| Formula | Symmetry | System | Method | Remark | Result |
|---|---|---|---|---|---|
| InGaZnO4 | P2/m | S on O's site, with its cations ordered, on the O site with 1 Ga + 3 In neighbours at a mean 2.15 Å, net spin 1 μB at charge +1 and 0 μB at charge 0, in a metastable form at charge +1 | DD-r2SCAN | one charge is never the lowest (negative U) | (1+/0) CTL above the VBM 0.99 eV; (1+/0) CTL below the CBM 3.10 eV |
| 3C-carborundum | F-43m | substitutional barium impurity at the silicon site | r2SCAN with HSE06 band edges | - | (2+/1+) CTL above the VBM 0.98 eV; (2+/1+) CTL below the CBM 1.24 eV; (1+/0) CTL above the VBM 1.46 eV; (1+/0) CTL below the CBM 0.76 eV; (0/1−) CTL above the VBM 1.90 eV; (0/1−) CTL below the CBM 0.32 eV |
| m-hafnium dioxide | - | hydrogen–fluorine complex (H_i–F_O), on the O site with 3 Hf neighbours at a mean 2.08 Å, net spin 1 μB at charge -1 and 0 μB at charge -2, in a metastable form at charge -2 | HISS | one charge is never the lowest (negative U); this method missed its lab check | (1−/2−) CTL above the VBM 6.53 eV; (1−/2−) CTL below the CBM 0.05 eV |
| intralayer interstitial B in free-standing monolayer MoS2 (2H phase) | - | - | rev-vdW-DF2 | the same atoms are lower as another defect; such values missed their lab check | (1+/0) CTL above the VBM 1.00 eV; (1+/0) CTL below the CBM 0.73 eV; charge-state transition energy E(+1/0) on the absolute vacuum scale -5.16 eV; (0/1−) CTL above the VBM 1.51 eV; (0/1−) CTL below the CBM 0.22 eV; charge-state transition energy E(0/-1) on the absolute vacuum scale -4.65 eV |
| corundum-type gallia | - | substitutional silicon impurity at the oxygen site | DD-RSH-CAM | an unsure finite-size correction; the host's gap may be too wide | (6+/4+) CTL above the VBM 3.61 eV; (6+/4+) CTL below the CBM 2.30 eV |
| chromium atom replacing tungsten next to a missing sulfur atom in a free-standing 2H-WS2 monolayer | - | - | HSE06 hybrid DFT | such values missed their lab check | (1−/2−) CTL above the VBM 2.75 eV; (1−/2−) CTL below the CBM -0.39 eV; charge-state transition energy E(-1/-2) on the absolute vacuum scale -3.36 eV |
| m-zirconium oxide | - | substitutional chromium impurity at the zirconium site, net spin 1 μB at charge +1 and 2 μB at charge 0 | DD-r2SCAN | - | (1+/0) CTL above the VBM 1.05 eV; (1+/0) CTL below the CBM 4.96 eV |
| rutile germanium oxide | P42/mnm | tungsten at an interstitial site | r2SCAN with HSE06 band edges | a lower state may be missing; spin-orbit coupling matters here, and is left out; less sure for a partly filled d or f shell; an unsure finite-size correction; the host's gap may be too narrow | (3+/2+) CTL above the VBM 2.70 eV; (3+/2+) CTL below the CBM 1.06 eV |
| germanium-I | - | ruthenium at an interstitial site | r2SCAN with HSE06 band edges | an unsure finite-size correction; a lower state may be missing; spin-orbit coupling matters here, and is left out; less sure for a partly filled d or f shell; this method missed its lab check | (0/1−) CTL above the VBM 0.38 eV; (0/1−) CTL below the CBM 0.38 eV |
| F adsorbed on free-standing single-layer 2H-MoSe2 | - | - | r2SCAN+rVV10+SOC | such values missed their lab check | (1+/0) CTL above the VBM 0.10 eV; (1+/0) CTL below the CBM 1.36 eV; charge-state transition energy E(+1/0) on the absolute vacuum scale -5.38 eV; (0/1−) CTL above the VBM 0.61 eV; (0/1−) CTL below the CBM 0.85 eV; charge-state transition energy E(0/-1) on the absolute vacuum scale -4.87 eV |
| S_O in free-standing monolayer SnO | - | - | r2SCAN+rVV10 | an unsure charge correction; such values missed their lab check | (1−/2−) CTL above the VBM 3.39 eV; (1−/2−) CTL below the CBM 0.03 eV; charge-state transition energy E(-1/-2) on the absolute vacuum scale -2.46 eV |
| A-type lanthanum(III) oxide | - | substitutional vanadium impurity at the lanthanum site, in its lowest form at each charge | r2SCAN meta-GGA | not checked against measurements | (1+/0) CTL above the VBM 2.56 eV; pressure dependence of the (+1/0) level above EV, d(ET − EV)/dP -19 meV/GPa; shift per unit pressure of the (+1/0) trap depth measured from the conduction band edge, EC − ET 21 meV/GPa |